Simulation summary

Formula	Space group	Case	Functional	Remark	Result
tetragonal beryllium nickel silicide BeNi2Si	P4/mmm	-	hybrid DFT (HSE06)	-	B_0 201 GPa
RuAgCo	Pmm2	-	r2SCAN-L	-	reflectance R at λ = 589 nm 69.18 %; real part of the complex refractive index at 589 nm 3.058; extinction coefficient k at 589 nm 4.819; real part of the complex refractive index at 193 nm 0.987; extinction coefficient k at 193 nm 1.863
TiTaMoIr	F-43m	-	WC	-	formation enthalpy -0.6 eV/atom
monoclinic indium gallium aluminum arsenide InGa3Al4As8	C2	4.5 GPa	DFT (r2SCAN)	-	conduction-band effective mass 0.19 mₑ
monoclinic lanthanum aluminum titanium oxide LaAlTiO5	C2/c	under biaxial strain of -3% in the (001) plane	DFT (PBEsol)	doubtful	conduction-band effective mass 3.37 mₑ
rhombohedral intermetallic Ni2Cu4Al	R3m	under biaxial strain of -2.4% in the (0001) plane	hybrid DFT (HSE06)	-	average DOS within approximately ±0.2 eV of the Fermi level 0.278 states/eV per atom; largest single-site spin moment (m_max) 1.069 Bohr magnetons
trigonal intermetallic Hf2Ni3CuAl2	P3m1	-	SevenNet-0 (machine-learned potential)	-	V/N 15 Å3/atom
rhombohedral C4Cl3CoO4Si	R3	uniaxially strained by +1.5% along [11-20], zero transverse strain	DD-PBE0	-	computed direct band gap 7.506 eV
rhombohedral Mn6NO	R-3	-	DFT (PBEsol)	not the ground state; doubtful	V/N 9 Å3/atom
rhombohedral scandium indium sulfide ScIn3S6	R32	ordered R32 structure with 50% unlike-atom pairs	DFT (PBEsol)	-	conduction-band effective mass 0.15 mₑ
Mg2Sc2Li	I4/mmm	on the lattice of Mg2Sc2Cu	PBEsol+SOC	-	average DOS within approximately ±0.2 eV of the Fermi level 1.090 states/eV per atom
triclinic C14H6Br2O2	P-1	6 GPa	rVV10	-	computed band gap 0.9 eV